First-principles data

rhombohedral Cr3MnSe8 (R-3m, no. 166), biaxially strained by -4.5% in the (0001) plane
functional: rev-vdW-DF2
volume: 19.6 Å³ per atom

rhombohedral MgAl10O16 (R3m, no. 160), +1.6% [1-100] uniaxial strain
functional: evGW0@r²SCAN
calculated band gap: 7.79 eV

cubic Be5Fe (F-43m, no. 216), +1.5% [001] uniaxial strain
functional: TM
magnetic moment: 0.26 μB per atom

monoclinic CuGaOS (P2_1/c, no. 14)
functional: r2SCAN
lattice constant a: 8.703 Å
lattice constant b: 5.239 Å
lattice constant c: 5.901 Å
density: 4.486 g/cm³
mean distance to the nearest neighbour: 2.044 Å
β of the conventional cell: 93.61 °